LAK predicts that Ag2MgGeS2Te2 (Fmm2) has a theoretical minimum direct band gap of 0.553 eV.
LDA predicts that Na$_{4}$ZnAs$_{2}$ (R$\bar{3}$m) (biaxially strained by -2.4% in the (0001) plane) has a theoretical minimum direct band gap of 0.552 eV.
PBEsol predicts that Ga2BP3 (P3m1) (+2.4% uniaxial strain along [0001], other dimensions held) has a theoretical minimum direct band gap of 0.913 eV.
PBEsol0 predicts that KMgPCl6 (P312) has a theoretical minimum direct band gap of 4.794 eV.